DFT results

Crystal, Space group, Method, Bulk modulus K [GPa]
RuAu, P-3m1, DFT (PBEsol), 222